Calculated properties

Calculations on Ge-Si bond breaking by H2O in the water-solvated Ge(SiH3)(OH)2-SiH3 cluster model of SiGe (in neat water with 2 additional explicit waters, direct route without adduct formation) with PBE0-D3(BJ)/SMD//B3LYP-D4 (remark: this method missed its lab check; in ωB97M-V/SMD it lies below a neighboring minimum, so is no barrier from that side) yield a Gibbs energy of the second transition state relative to the separated reactants (2 H transfers, 25 °C) of 143.9 kJ/mol. With PBE0-D3(BJ)/SMD//B3LYP-D4, we obtain for the aqueous-phase attack of the OH⁻ ion that cleaves the Si–N bond of SiF3-N(SiH3)2 (a cluster representing silicon nitride) (associative attack at 1 molar etchant, with 6 more water molecules included explicitly) (remark: this method missed its lab check; in ωB97M-V/SMD it lies below a neighboring minimum, so is no barrier from that side) a Gibbs energy of the second transition state relative to the separated reactants (Si-O forms, 25 °C) of -24.7 kJ/mol and a Gibbs energy of the fourth transition state relative to the separated reactants (Si-N breaks, 25 °C) of -48.5 kJ/mol. With ωB97M-V/C-PCM//B3LYP-D4, we obtain for the aqueous cleavage of the Ge-Ge bond of Ge(OH)-Ge at a corner of a ten-atom cage cut from germanium and capped with H, as on a (111) face (a cluster model of germanium) by HF (3 further explicit waters, etchant at 1 mol/L, associative path) (remark: this method missed its lab check; no saddle was found, so a constrained structure stands in for it) a Gibbs energy of the second transition state relative to the separated reactants (Ge-Ge breaks, 25 °C) of 138.2 kJ/mol. Calculations on Si–N bond cleavage in SiF3-NHSi(CH3)3 (a cluster model of SiCN) by HF in aqueous solution (associative attack at 1 molar etchant, with 3 more water molecules included explicitly) with PBE0-D3(BJ)/SMD//B3LYP-D4 (remark: this method missed its lab check; in ωB97M-V/SMD it lies below a neighboring minimum, so is no barrier from that side) yield a Gibbs energy of the second transition state relative to the separated reactants (H transfer, 25 °C) of 0.8 kJ/mol. Calculations on the aqueous cleavage of the Si-Sb bond of SiH2(OH)-SbH2 (a cluster model of antimony-doped silicon) by F⁻ with NH4⁺ (3 additional explicit water molecules, 1 M preassociated etchant, associative pathway) with r²SCAN-D4/SMD//B3LYP-D4 (remark: this method missed its lab check; in ωB97M-V/SMD it lies below a neighboring minimum, so is no barrier from that side) yield a Gibbs energy of the second transition state relative to the separated reactants (Si-Sb breaks, 25 °C) of 21.3 kJ/mol. Calculations on the aqueous cleavage of the Ge-O bond of Ge(GeH3)3-OH (a cluster model of germanium) by F⁻ (associative attack at 1 molar etchant, with 3 more water molecules included explicitly) with PBE0-D3(BJ)/SMD//B3LYP-D4 (remark: this method missed its lab check; in ωB97M-V/SMD it lies below a neighboring minimum, so is no barrier from that side) yield a Gibbs energy of the second transition state relative to the separated reactants (Ge-O breaks and H transfer, 25 °C) of 75.3 kJ/mol. Calculations on hydrolysis of the Si–N bond in the silicon nitride cluster model Si(NH2)3-NH2 by water in aqueous solution (A-type (associative) path, +1 explicit H2O, neat water) with ωB97M-V/C-PCM//B3LYP-D4 (remark: this method missed its lab check; in ωB97M-V/SMD it lies below a neighboring minimum, so is no barrier from that side) yield a Gibbs energy of the second transition state relative to the separated reactants (Si-N breaks, 25 °C) of 3.1 kJ/mol. With ωB97M-V/C-PCM//B3LYP-D4, we obtain for the aqueous cleavage of the Si-O bond of Si(OH)F2-OSi(OH)3 (a cluster model of SiO2) by HF with H3PO4 (3 further explicit waters, etchant at 1 mol/L, its parts already together, associative path) (remark: this method missed its lab check; in ωB97M-V/SMD it lies below a neighboring minimum, so is no barrier from that side) a Gibbs energy of the second transition state relative to the separated reactants (H transfer, 25 °C) of 50.7 kJ/mol. Calculations on the aqueous cleavage of the Sn-O bond of Sn(CH3)(OH)2-OSn(OH)2CH3 (a cluster model of a tin-oxo resist) by oxalic acid (explicit solvation by 3 further H2O, 1 mol dm⁻³ etchant, mechanism in which the metal first coordinates the new ligand) with r²SCAN-D4/SMD//B3LYP-D4 (remark: this method missed its lab check; the vibrations don't confirm a saddle; includes the metal's uptake of water; the metal may hold too few waters; forms with a further bridge, which can be much lower, were left out) yield a Gibbs energy of the second transition state relative to the separated reactants (Sn-O forms, 25 °C) of -52.1 kJ/mol.